DFT results

According to r2SCAN on HSE06 geometries, a pair made of a Cu interstitial and Ba on the Hf site in baddeleyite-type HfO2 (charge 0, spin 1/2, about C1 symmetry, nucleus: Hf with 7 O at 2.06 to 2.22 Å and 1 Cu at 2.55 Å, 2.55 Å from the atom with the most spin) has a N↑ − N↓ in the atom's Voronoi cell of -0.005 electrons.

According to r2SCAN on HSE06 geometries, a pair made of a C monovacancy and P on the Si site in 3C-SiC (3C polytype, charge +2, spin 1/2, about C3v symmetry, nucleus: P with 3 C at 1.82 Å, part of the defect and with the most spin) has a N↑ − N↓ in the atom's Voronoi cell of 0.335 electrons.